Formula & System & Theory & Remark & Result \\
\hline
substitutional N at the O site in a-InGaZnO with In:Ga:Zn = 4:2:3 & O site with d(O–Ga) = 1.85 Å and d(O–In) = 2.09, 2.14 Å in the defect-free cell & DD-PBE0 & a learned potential made the glass; not checked against measurements, and a related check on crystals missed; a single hole may be bound too weakly; one site in one model; includes a lasting rearrangement of the glass & effective correlation energy U 0.83 eV \\
otherwise H-covered Si(001)-2×1 with rebonded SB steps & reaction SiH2Cl2(g) → SiH2Cl* + Cl* (dissociative adsorption) at two neighbouring rebonded atoms at a step's foot (bare Ge and bare Ge), 4.73 nm² cell & transition-state theory on rev-vdW-DF2//r²SCAN+rVV10 & r2SCAN+rVV10 missed its lab check on barriers & log10 of the rate of crossing the barrier in s⁻¹ (from the gas at 1 Torr, per free site, 400 °C) 3.5; log10 of the rate of crossing the barrier in s⁻¹ (from the gas at 1 Torr, per free site, 600 °C) 3.1; log10 of the rate of crossing the barrier in s⁻¹ (from the gas at 1 Torr, per free site, 800 °C) 2.9; log10 of the rate of crossing the barrier in s⁻¹ (from the gas at 1 Torr, per free site, 1000 °C) 2.7; log10 of the rate constant of crossing the barrier in s⁻¹ (from the adsorbed state, 400 °C) 10.1; log10 of the rate constant of crossing the barrier in s⁻¹ (from the adsorbed state, 600 °C) 10.5 \\